Computed values

formula & system & theory & remark & isotropic component of the aluminum-27 hyperfine interaction [MHz] & axial part b of the aluminum-27 hyperfine interaction (A∥ = A_iso + 2b) [MHz] \\
\hline
aluminum nitride & complex formed by substitutional O on the N site and substitutional Ti on the Al site, charge +1, spin 1/2, about Cs symmetry, nucleus: Al with 4 N at 1.87 to 1.90 Å, 3.16 Å from the atom with the most spin, mean of 2 alike & r2SCAN on HSE06 geometries & the isotropic part lacks core polarization & 13.0 & 1.03 \\
sapphire (alumina) & complex formed by substitutional Hf on the Al site and interstitial O, charge 0, spin 1/2, about C1 symmetry, nucleus: Al with 6 O at 1.84 to 2.00 Å, 1.84 Å from the atom with the most spin & HSE06 & this charge is never the stable one; the isotropic part lacks core polarization & -15.8 & 1.01 \\